Simulation summary

compound  symmetry  method  remark  result
bismuth zinc oxyborate  Pba2, No. 32  r2SCAN  signs depend on the cell's orientation  ions' part of the Pockels coefficient (r23) 1.17 pm/V; ions' part of the Pockels coefficient (r33) 1.42 pm/V; ions' part of the Pockels coefficient (r51) 1.31 pm/V; ions' part of the Pockels coefficient (r13) 0.77 pm/V; ions' part of the Pockels coefficient (r42) 0.16 pm/V
Zn$_{3}$In$_{2}$O$_{6}$ (zinc indium oxide)  R3m, No. 160  r2SCAN  signs depend on the cell's orientation  ions' part of the Pockels coefficient (r33) 4.58 pm/V; ions' part of the Pockels coefficient (r13) 3.29 pm/V; ions' part of the Pockels coefficient (r51) -0.01 pm/V; ions' part of the Pockels coefficient (r22) -0.34 pm/V
BaPd(IO$_{3}$)$_{4}$  P1, No. 1  r2SCAN  signs depend on the cell's orientation  ions' part of the Pockels coefficient (r33) 6.24 pm/V; ions' part of the Pockels coefficient (r32) -2.84 pm/V; ions' part of the Pockels coefficient (r11) -2.11 pm/V; ions' part of the Pockels coefficient (r43) -2.03 pm/V; ions' part of the Pockels coefficient (r21) -2.28 pm/V; ions' part of the Pockels coefficient (r53) -1.73 pm/V
Ag$_{2}$In$_{2}$SiS$_{6}$  Cc, No. 9  r2SCAN  signs depend on the cell's orientation  ions' part of the Pockels coefficient (r11) -1.77 pm/V; ions' part of the Pockels coefficient (r42) -1.26 pm/V; ions' part of the Pockels coefficient (r53) 0.73 pm/V; ions' part of the Pockels coefficient (r31) 0.74 pm/V; ions' part of the Pockels coefficient (r23) -0.17 pm/V; ions' part of the Pockels coefficient (r13) -0.46 pm/V
HfTa(PO4)3  R3c  r2SCAN  signs depend on the cell's orientation  ions' part of the Pockels coefficient (r33) 0.72 pm/V; ions' part of the Pockels coefficient (r22) -0.30 pm/V; ions' part of the Pockels coefficient (r13) -0.27 pm/V; ions' part of the Pockels coefficient (r51) 0.11 pm/V
Na$_{2}$ZnSi$_{2}$O$_{6}$  Fdd2, No. 43  r2SCAN  signs depend on the cell's orientation  ions' part of the Pockels coefficient (r23) 1.03 pm/V; ions' part of the Pockels coefficient (r13) 0.57 pm/V; ions' part of the Pockels coefficient (r42) 0.33 pm/V; ions' part of the Pockels coefficient (r33) 0.34 pm/V; ions' part of the Pockels coefficient (r51) -0.06 pm/V
Ba6AsP3  R3  r2SCAN and r2SCAN+rVV10  signs depend on the cell's orientation  ions' part of the Pockels coefficient (r13) 0.75 pm/V; ions' part of the Pockels coefficient (r33) 0.28 pm/V; ions' part of the Pockels coefficient (r51) 0.19 pm/V; ions' part of the Pockels coefficient (r22) 0.05 pm/V; ions' part of the Pockels coefficient (r41) -0.06 pm/V; ions' part of the Pockels coefficient (r11) -0.07 pm/V
arsenic oxytrifluoride  P1, No. 1  r2SCAN and r2SCAN+rVV10  signs depend on the cell's orientation  ions' part of the Pockels coefficient (r11) -0.84 pm/V; ions' part of the Pockels coefficient (r22) 1.14 pm/V; ions' part of the Pockels coefficient (r51) -0.90 pm/V; ions' part of the Pockels coefficient (r33) 1.10 pm/V; ions' part of the Pockels coefficient (r31) 0.43 pm/V; ions' part of the Pockels coefficient (r13) -0.59 pm/V